Computed values

Task: estimate the r²SCAN result for Ni$_{3}$PdZn$_{4}$ in I4/mmm.
Answer: D$_{calc}$ 9.23 g/cm³, decomposition energy ΔE$_{d}$ (compound minus competing phases) 34 meV/atom, cohesive energy of the solid 3.30 eV atom⁻¹ and DOS at the Fermi level 0.25 per eV per atom

Q: What does r²SCAN give for the (11-22) face of CaBeO$_{2}$ in P3$_{1}$21?
A: The surface energy per unit area is 1.46 J/m2.